Relaxed structures from a DFT study of a Ga vacancy near the interface of SiO2 on the polar faces of Al0.25Ga0.75N

They can include metastable forms and reference structures, such as a clean host or a free molecule. Learned potentials proposed many of the starting structures, and made any amorphous part.

A periodic cell (Al40Ga117H12N150O146Si66, charge -1, net moment 2 μB), relaxed in HSE06:
531
Lattice="11.0371 11.4701 0 -11.9201 11.4701 0 0.8757 -0.6175 24.9292" pbc="T T T"
N -2.983 7.178 0.495
N -9.175 8.837 0.45
N 2.301 8.836 0.455
N -3.424 18.649 0.486
N -6.853 11.061 0.6
N 4.624 11.061 0.597
N -2.075 4.156 0.692
N 3.296 5.713 0.724
N 0.163 6.443 0.717
N -6.055 7.931 0.699
N 5.424 7.931 0.693
N -2.516 15.626 0.683
N -5.678 16.36 0.744
N 2.855 17.182 0.726
N -0.277 17.912 0.71
N 7.784 10.32 0.848
N 5.799 16.361 0.754
N -1.16 21.033 0.843
N -1.105 1.135 0.933
N 1.036 3.391 0.857
N -0.721 9.563 0.854
N -3.694 10.321 0.856
N -10.036 11.883 0.872
N 1.441 11.881 0.879
N -1.548 12.604 0.938
N -4.694 13.373 0.875
N 6.784 13.373 0.876
N 0.595 14.86 0.857
N -7.784 14.162 0.958
N 3.693 14.161 0.964
Ga -1.183 7.712 1.242
Ga -7.386 9.299 1.228
Ga 4.096 9.297 1.224
Ga -1.623 19.181 1.239
Ga -0.323 4.695 1.348
Ga -3.449 5.407 1.258
Ga 1.924 7.029 1.277
Ga -4.259 8.512 1.316
Ga 7.224 8.508 1.313
Al -10.422 10.062 1.288
Al 1.055 10.062 1.292
Ga -8.173 12.317 1.325
Ga 3.305 12.315 1.327
Ga -0.765 16.167 1.346
Ga -3.888 16.877 1.255
Ga 1.481 18.501 1.276
Ga -2.465 2.391 1.414
Ga 2.791 3.97 1.434
Al 5.022 6.169 1.379
Al -1.991 10.856 1.446
Al 9.49 10.854 1.435
Ga -5.126 11.556 1.364
Ga 6.353 11.552 1.358
Ga -2.908 13.866 1.417
Ga 2.346 15.441 1.437
Al 4.577 17.641 1.385
Al 0.595 1.652 1.464
Al 0.151 13.124 1.468
Ga -6.009 14.64 1.507
Ga 5.468 14.638 1.51
N -3.443 5.451 3.243
N -1.204 7.721 3.217
N -7.371 9.228 3.225
N 4.106 9.227 3.22
N 1.104 9.982 3.207
N -3.884 16.921 3.233
N -1.644 19.191 3.206
N 0.667 21.453 3.198
N 0.629 1.644 3.323
N -0.308 4.691 3.29
N 5.006 6.217 3.273
N 1.974 7.013 3.259
N -4.318 8.485 3.261
N 7.162 8.484 3.255
N -2.033 10.796 3.315
N 9.446 10.798 3.301
N -5.145 11.561 3.309
N 6.332 11.559 3.303
N -8.191 12.326 3.291
N 3.287 12.323 3.294
N 0.187 13.114 3.327
N -0.75 16.161 3.281
N 4.566 17.689 3.282
N 1.534 18.484 3.253
N 2.809 3.998 3.363
N -2.945 13.879 3.352
N 8.533 13.876 3.353
N -6.009 14.678 3.413
N 5.469 14.676 3.419
N 2.367 15.469 3.366
Ga 1.033 3.436 3.949
Ga -2.087 4.21 3.928
Al 3.266 5.748 3.913
Ga 0.166 6.482 3.878
Ga -2.966 7.223 3.897
Al -6.056 7.989 3.869
Al 5.425 7.984 3.86
Al 2.386 8.758 3.886
Ga -0.696 9.502 3.865
Ga -3.819 10.277 3.92
Ga 7.666 10.275 3.909
Ga -6.904 11.022 3.925
Ga 4.577 11.017 3.924
Ga -9.968 11.796 3.881
Ga 1.509 11.799 3.882
Ga -1.597 12.599 3.935
Ga 9.885 12.591 3.929
Ga -2.529 15.687 3.937
Al -5.595 16.449 3.928
Al 5.879 16.447 3.924
Al 2.818 17.222 3.916
Ga -0.277 17.952 3.884
Ga -3.399 18.687 3.904
Al 1.941 20.227 3.89
Ga -1.137 20.97 3.86
Ga -4.707 13.35 3.979
Ga 6.77 13.342 3.972
Ga -7.793 14.127 3.953
Ga 3.68 14.126 3.952
Ga 0.584 14.912 3.952
N 3.23 5.756 5.812
N 0.185 6.452 5.849
N -2.956 7.247 5.847
N -6.061 8.027 5.776
N 5.412 8.022 5.763
N 2.405 8.737 5.812
N -0.704 9.512 5.81
N -9.978 11.813 5.82
N 1.5 11.809 5.825
N -5.599 16.449 5.808
N 5.887 16.443 5.816
N 2.795 17.226 5.815
N -0.247 17.914 5.835
N -3.389 18.716 5.842
N 1.963 20.207 5.814
N -1.142 20.997 5.787
N 0.995 3.446 5.876
N -2.037 4.216 5.871
N -3.855 10.31 5.873
N 7.629 10.314 5.858
N -6.879 11.009 5.885
N 4.602 11.003 5.888
N -1.601 12.584 5.864
N 9.879 12.587 5.861
N -4.727 13.315 5.908
N 6.752 13.308 5.905
N -7.805 14.121 5.885
N 3.675 14.116 5.888
N 0.556 14.913 5.878
N -2.473 15.69 5.865
Al 1.928 6.979 6.421
Ga 7.194 8.493 6.448
Al 4.15 9.246 6.447
Al -7.337 9.254 6.449
Ga 1.056 10.031 6.449
Ga -2.048 10.787 6.446
Ga 9.44 10.776 6.44
Al 1.477 18.448 6.439
Ga 0.62 1.621 6.466
Ga 2.783 3.957 6.453
Al -0.295 4.695 6.45
Ga -3.399 5.464 6.515
Ga 5.019 6.242 6.498
Ga -1.176 7.744 6.455
Ga -4.305 8.51 6.494
Al -5.153 11.564 6.485
Al 6.332 11.551 6.482
Ga -8.22 12.314 6.478
Ga 3.261 12.308 6.478
Ga 0.174 13.096 6.47
Ga -2.935 13.886 6.468
Ga 8.544 13.867 6.454
Ga -6.018 14.672 6.5
Ga 5.456 14.657 6.486
Ga 2.337 15.429 6.455
Al -0.74 16.174 6.457
Ga 4.57 17.719 6.498
Ga -1.61 19.222 6.502
Ga 0.607 21.501 6.458
Ga -3.838 16.947 6.59
N -0.298 4.666 8.334
N 1.923 6.956 8.325
N -0.734 16.133 8.337
N 1.521 18.415 8.342
N 0.65 1.584 8.41
N 2.8 3.913 8.389
N -1.204 7.765 8.4
N 6.94 8.648 8.371
N -7.292 9.23 8.358
N 4.168 9.224 8.365
N -10.383 10.125 8.414
N 1.062 10.09 8.414
N -2.039 10.759 8.38
N 9.449 10.781 8.377
N -5.158 11.575 8.377
N 6.323 11.582 8.38
N 3.237 12.345 8.433
N -8.247 12.354 8.431
N 0.213 13.044 8.411
N -2.929 13.832 8.379
N 8.538 13.858 8.373
N -6.09 14.669 8.447
N 5.426 14.697 8.439
N 2.375 15.378 8.386
N -3.943 16.777 8.445
N -1.499 19.303 8.356
N -3.44 5.442 8.466
N -6.401 6.242 8.489
N 5.042 6.232 8.494
N -4.342 8.48 8.457
Ga 0.113 6.459 8.931
Ga 2.37 8.757 8.905
Al -7.814 14.137 8.941
Al 3.677 14.142 8.933
Ga -0.375 17.954 8.925
Ga 1.936 20.232 8.89
Ga 1.028 3.39 9.031
Ga -2.063 4.165 9.013
Ga 3.272 5.67 9.026
Ga -3.822 10.285 8.992
Ga 7.694 10.304 9.008
Ga -6.916 11.04 9.013
Ga 4.57 11.03 9.018
Al -9.959 11.846 9.034
Al 1.513 11.838 9.03
Ga -1.609 12.57 8.963
Ga 9.875 12.574 8.963
Ga -4.708 13.392 9.007
Ga 6.769 13.383 9.015
Ga 0.581 14.869 9.024
Ga -2.538 15.674 9
Ga 2.85 17.145 9.013
Ga -1.134 20.979 9.042
Ga -2.967 7.238 9.098
Al -6.055 8.006 9.141
Ga -0.708 9.532 9.061
Al -5.581 16.41 9.118
Al 5.883 16.42 9.131
Al 5.374 7.965 9.175
N 2.354 8.684 10.843
N -7.848 14.186 10.781
N 3.648 14.185 10.771
N 1.924 20.162 10.834
N -2.046 4.103 10.925
N 0.151 6.483 10.855
N -3.786 10.286 10.911
N 7.696 10.285 10.923
N -1.614 12.574 10.869
N 9.856 12.584 10.869
N -2.48 15.558 10.921
N -0.273 17.944 10.859
N 0.986 3.307 10.978
N 3.198 5.717 11.014
N -2.945 7.237 11.039
N -6.946 11.018 11.005
N 4.535 11.012 11.013
N 1.547 11.847 10.984
N -9.933 11.859 10.991
N -4.665 13.379 10.965
N 6.815 13.383 10.963
N 0.555 14.773 10.974
N 2.778 17.183 11
N -6.133 8.073 11.136
N 5.332 8.066 11.149
N -0.658 9.569 11.06
N -5.623 16.384 11.102
N 5.875 16.397 11.095
Al 1.449 18.417 11.101
N -1.087 21.052 11.064
Al 1.872 6.947 11.157
N -3.367 18.7 11.387
Al 0.545 1.536 11.547
Ga -0.283 4.669 11.516
Ga -10.305 10.046 11.521
Ga 1.162 10.043 11.533
Ga -2.048 10.826 11.52
Ga 9.444 10.823 11.518
Ga -5.127 11.581 11.506
Ga 6.353 11.587 11.516
Ga -8.125 12.455 11.476
Ga 3.353 12.457 11.461
Al 0.107 13.008 11.542
Al -2.893 13.83 11.534
Al 8.581 13.836 11.542
Ga -0.726 16.138 11.501
Ga 2.742 3.884 11.647
Al -7.535 9.329 11.647
Ga -6.105 14.539 11.564
Ga 5.379 14.549 11.571
Ga 2.306 15.361 11.636
Ga -3.319 5.403 11.658
Ga -1.15 7.732 11.727
Ga -4.262 8.539 11.673
Ga 7.183 8.566 11.709
Al 3.932 9.326 11.658
Ga -3.773 16.807 11.654
Ga -1.505 19.216 11.741
Ga 4.972 6.195 11.802
Ga 4.53 17.683 11.791
O -6.842 13.461 13.036
O 4.646 13.482 13.035
O -8.749 9.708 13.108
O 2.708 9.696 13.113
O 0.23 0.952 13.165
H 2.787 3.786 13.172
H -0.939 7.848 13.245
O -0.195 12.411 13.16
O -2.595 13.593 13.229
O 8.874 13.61 13.235
H 2.366 15.255 13.16
O -0.586 16.588 13.248
O -0.102 5.148 13.252
O -4.98 11.393 13.277
O 6.502 11.447 13.289
H -1.238 19.354 13.26
O -2.787 5.258 13.377
O -3.948 8.915 13.442
O -3.281 16.622 13.394
O 7.463 8.954 13.479
O 4.968 6.066 13.634
O 4.53 17.527 13.624
O -2.389 11.034 13.714
O 9.076 11.049 13.74
Si -1.612 12.544 13.934
Si 9.854 12.556 13.943
Si -3.972 10.409 14.021
Si 7.488 10.449 14.046
Si -1.4 5.24 14.185
Si -1.881 16.666 14.179
Si -6.717 13.735 14.643
Si 4.765 13.756 14.641
O 3.278 7.697 14.709
Si -8.457 9.269 14.688
Si 3.012 9.275 14.698
O 2.833 19.158 14.69
O -5.553 14.88 14.801
O 5.936 14.897 14.794
O -7.074 10.032 14.949
O 4.383 10.065 14.94
Si 4.143 6.351 14.983
Si 3.701 17.818 14.971
O 3.287 14.183 15.143
O -1.882 18.007 15.133
O -1.311 4.009 15.224
O 3.005 5.215 15.244
O -1.392 6.551 15.175
O -8.192 14.168 15.155
O 2.559 16.688 15.245
O -1.757 15.468 15.251
O -0.848 1.464 15.476
O -4.537 10.481 15.548
O -1.28 12.917 15.47
O 6.917 10.519 15.57
O -6.306 12.479 15.558
O 5.161 12.505 15.57
O 1.159 3.23 15.688
O 0.718 14.693 15.693
Si 2.693 3.737 15.823
O -9.597 9.556 15.806
O 1.871 9.56 15.813
Si 2.248 15.211 15.822
O -3.724 5.58 15.909
Si -6.081 10.915 15.859
Si 5.37 10.94 15.869
O -4.19 17.044 15.918
Si -0.406 2.951 16.003
Si -0.846 14.403 16.009
Si -4.804 15.525 16.09
Si 6.686 15.537 16.085
O -6.421 6.547 16.338
Si -2.531 6.66 16.295
Si -2.991 18.124 16.28
O 5.055 6.546 16.35
O -2.842 8.254 16.539
O 8.633 8.253 16.527
O -1.001 21.11 16.648
O -0.567 9.653 16.661
O 7.707 14.472 16.741
O -3.779 14.465 16.75
Si 0.964 9.396 17.162
O -5.985 15.712 17.188
O 5.505 15.722 17.181
Si 0.53 20.86 17.151
O 2.975 3.784 17.392
Si -2.012 9.385 17.366
Si 9.473 9.377 17.352
O -6.536 10.576 17.363
O 4.898 10.587 17.364
O 2.539 15.25 17.39
O -0.847 3.047 17.571
O 8.614 10.728 17.636
O -1.287 14.488 17.577
Si 5.596 5.742 17.684
O -2.009 6.168 17.748
O -2.88 10.728 17.653
Si 5.155 17.22 17.676
O -2.455 17.638 17.731
O 1.078 7.941 17.916
O 0.644 19.407 17.909
Si -2.398 2.956 18.076
Si -2.84 14.419 18.08
O -10.044 10.536 18.222
O 1.432 10.54 18.233
O -4.555 6.269 18.505
O 6.924 6.262 18.509
O 4.39 5.624 18.742
Si 2.689 16.074 18.747
O 3.948 17.097 18.734
Si 3.128 4.604 18.751
O -2.042 20.371 18.849
Si -3.044 5.767 18.928
O -1.602 8.906 18.861
Si -6.532 11.013 18.916
Si 4.941 11.016 18.919
O -3.037 13.049 18.888
O 8.448 13.048 18.872
Si -3.479 17.237 18.92
O 1.828 5.541 18.97
Si -3.445 11.502 18.984
Si 8.039 11.499 18.963
O 1.386 17.007 18.964
O -2.886 4.155 19.067
O -7.427 12.357 19.108
O 4.058 12.363 19.13
O -3.316 15.626 19.066
O -5.014 11.403 19.219
O 6.469 11.396 19.186
Si 1.385 7.065 19.274
Si 0.948 18.533 19.268
Si -10.23 11.086 19.748
O 3.382 3.422 19.81
O -7.026 9.728 19.792
O 4.456 9.729 19.799
Si 1.249 11.092 19.759
O 2.945 14.897 19.812
O 2.111 1.161 19.963
O 2.614 7.806 20.011
O 1.668 12.638 19.969
O 2.179 19.269 20.005
Si -8.33 13.315 20.072
Si 3.147 13.322 20.085
Si -1.516 9.835 20.194
Si 9.962 9.834 20.18
O -0.281 10.864 20.182
O 11.195 10.864 20.166
O -2.564 6.486 20.287
O 0.104 6.887 20.272
O -2.807 10.78 20.287
O 8.67 10.778 20.27
O -2.999 17.959 20.276
O -0.333 18.359 20.267
Si -8.205 9.095 20.713
Si 3.273 9.099 20.718
O -9.338 10.243 20.793
O 2.146 10.253 20.801
Si -1.287 7.12 21.058
Si -1.725 18.592 21.051
O -1.423 8.711 21.328
O -1.863 20.184 21.318
O -7.568 13.354 21.49
O 3.899 13.365 21.508
O -6.128 11.214 22.109
O 5.35 11.222 22.105
O -7.836 8.651 22.235
O 3.639 8.654 22.241
O -1.382 6.462 22.566
Si -6.671 12.631 22.598
Si 4.804 12.635 22.605
O -1.823 17.934 22.559
O 5.362 4.204 23.23
O -5.328 8.638 23.179
O 6.146 8.639 23.174
O 4.922 15.677 23.231
O 0.001 4.292 23.296
O 2.766 4.707 23.349
O 1.565 7.313 23.26
O -0.441 15.763 23.287
O 2.326 16.176 23.348
O 1.127 18.783 23.254
O -1.26 1.926 23.383
O -2.694 4.102 23.394
O -4.074 6.261 23.409
O 7.404 6.262 23.401
O -5.481 13.417 23.37
O -1.698 13.394 23.378
O 5.994 13.418 23.379
O -3.135 15.569 23.383
O 1.554 0.872 23.512
Ga -5.453 10.376 23.545
Ga 6.024 10.377 23.54
O 1.113 12.34 23.517
O 4.683 6.615 23.554
O -2.74 8.334 23.578
O 8.736 8.335 23.567
Si 2.709 8.378 23.562
O -1.138 10.35 23.64
O 10.338 10.353 23.634
O -3.709 10.906 23.586
O 7.766 10.908 23.583
O 4.242 18.086 23.557
Si 2.271 19.848 23.557
Ga 1.204 5.572 23.695
Si -2.519 6.749 23.686
O -9.448 9.866 23.675
O 2.025 9.864 23.683
O -7.791 12.138 23.737
O 3.689 12.131 23.744
Ga -4.896 15.19 23.73
Ga 6.581 15.192 23.736
Ga 0.763 17.041 23.691
Si -2.961 18.221 23.679
Si -1.264 3.466 23.806
Si 6.156 7.238 23.85
Si -1.704 14.936 23.799
Ga -0.192 0.594 23.886
Si 4.214 5.08 23.855
Si -5.323 7.238 23.855
Ga -0.634 12.064 23.891
Si 3.773 16.55 23.857
Si -2.608 9.857 24.019
Si 8.868 9.857 24.012
Si -9.193 11.416 24.046
Si 2.284 11.414 24.052
H 1.94 2.755 24.763
H 0.1 9.046 24.764
H -3.855 12.724 24.781
H 7.621 12.726 24.782
H 1.501 14.221 24.763
H -0.336 20.512 24.754
H -6.816 13.579 24.875
H 4.662 13.579 24.881
